LAK ΔSCF on r2SCAN geometries gives a Zn atom (neighbours O at 1.96, 1.97, 2.15 and 2.44 Å; H at 1.68 Å; nearest metal Zn at 2.50 Å; 1.68 Å from the defect) at interstitial H (charge -1; as H on metal; nearest metals Zn at 1.7 Å, Zn at 1.8 Å, Zn at 2.9 Å, In at 3.0 Å and Ga at 3.6 Å) in low-density a-InGaZnO₄ model with ρ = 5.24 g·cm⁻³ (remark: not checked against measurements; a learned potential made the glass; usually not the lowest form at this charge; includes a lasting rearrangement of the glass; without the cell's charged background, about 0.2 eV higher per unit of positive charge) a ΔE_B(Zn 2p) with respect to the pristine-film Zn average of 0.14 eV.
PBEsol on HSE06 geometries predicts that Pd on Si's site in diamond cubic Si (Fd-3m) (charge -1, spin 1/2, about C1 symmetry, nucleus: Si with 4 Si at 2.34 to 2.36 Å, 3.85 Å from the atom with the most spin) (remark: not the lowest state that a search found; the ground state is unsure) has a net unpaired spin inside the atomic Voronoi polyhedron of 0.031 electrons.
r2SCAN+rVV10 predicts that the reaction Hhfac → hfac* + H* (by O-H scission, opening one of the surface's Si-O bonds; Hhfac = hexafluoroacetylacetone (enol)) on amorphous SiO₂ with 4.1 OH/nm² (slab cell with a surface area of 1.45 nm²) (remark: not checked against measurements; one patch of a glass that a learned potential made; the slab has a lower form) has an energy change of reaction from isolated reactants to adsorbed products of -0.40 eV.
r2SCAN ΔSCF on r2SCAN+rVV10 geometries predicts that a Zr atom (bonded to 3 N and 5 C, and to O of the surface) of intact adsorbed ZrCp(NMe2)3 on Ru(0001), with a quarter layer of O in hcp hollows (2×2) (coverage 0.99 per nm²) (remark: not checked against measurements; less sure for a transition metal in a compound) has a core-level Zr 3d5/2 binding-energy shift (relative to Zr bonded to 3 N and 5 C in gaseous ZrCp(NMe2)3, after adding the adsorbate-free surface's work function) of 0.38 eV, an initial-state part of the Zr 3d5/2 shift (relative to Zr bonded to 3 N and 5 C in gaseous ZrCp(NMe2)3, after adding the adsorbate-free surface's work function) of 2.24 eV and a final-state (screening) part of the Zr 3d5/2 shift (relative to Zr bonded to 3 N and 5 C in gaseous ZrCp(NMe2)3, after adding the adsorbate-free surface's work function) of -1.86 eV.
HSE06 gives C on O's site in monoclinic HfO2 (P21/c) (on the O site with 3 Hf neighbours at a mean 2.08 Å, net spin 1 μB at charge +1 and 0 μB at charge 0, in a metastable form at charge 0) (remark: it has rearranged away from the named sites; one charge is never the lowest (negative U); the carrier changes its orbital on the way; the host also self-traps holes; from an extrapolated curve; such barriers missed their lab check, and real ones can be far lower) a classical activation energy for hole capture at charge 0, from the CC diagram of 1.09 eV.